ZrMoGe2Si2 (No. 12) by PBEsol => formation energy -0.40 eV per atom